compound; space group; system; theory; distance between yttrium and its closest atom in the bulk, charge 0 [angstrom]; Löwdin charge of Y in the bulk, charge state 0 [e]; defect-induced volume change upon relaxation in the bulk, charge 0 [Å^3]
GaN; P63mc; Y on Ga's site at the perfect basal screw dislocation, Burgers vector 1/3⟨11-20⟩, line along ⟨11-20⟩, core structure: shuffle set, in the middle of a six-membered ring, one defect per 12.7 Å of line; r²SCAN; 2.18; 1.07; 11.4